Calculated properties

We ran MACE-MPA-0 (machine-learned potential) on Mo4AlSe8 (F-43m) and found that its lowest optical phonon frequency at Γ (imaginary shown as negative) is 48.53 cm-1.